Calculated properties

1. Ta2OsIrSi2 [P21/m]: PBE energy of formation -0.68 eV/atom
2. Li5Ni2H13 [P4/m]: r²SCAN energy of formation -0.20 eV/atom
3. TlTe [I4/mcm]: r2SCAN+rVV10 energy of formation -0.26 eV/atom
4. Zr3N3I2 [Immm]: r2SCAN+rVV10 energy of formation -1.53 eV/atom
5. LaZnGa [P63/mmc]: r²SCAN energy of formation -0.61 eV/atom
6. Na3PS4 [I-42m]: r2SCAN+rVV10 energy of formation -1.02 eV/atom
7. LiPdTe [P4/nmm]: r2SCAN+rVV10 energy of formation -0.67 eV/atom
8. MgMn2Te3 [P63/mcm]: r2SCAN+rVV10 energy of formation -0.69 eV/atom
9. KLiSi2O5 [P21]: PBEsol energy of formation -2.63 eV/atom
10. KFeN [P4/nmm]: r2SCAN+rVV10 energy of formation -0.05 eV/atom
11. MoGaB [Cmmm]: r²SCAN energy of formation -0.29 eV/atom
12. Na2Fe5O8 [P-4]: r²SCAN energy of formation -1.61 eV/atom
13. Sm2SbN [P4/nmm]: r²SCAN energy of formation -1.55 eV/atom
14. NaBa2PuO6 [Fm-3m]: r²SCAN energy of formation -2.79 eV/atom
15. KAgC2 [P4/mmm]: r2SCAN+rVV10 energy of formation 0.36 eV/atom
16. K2PdF4 [I4/mmm]: r²SCAN energy of formation -2.37 eV/atom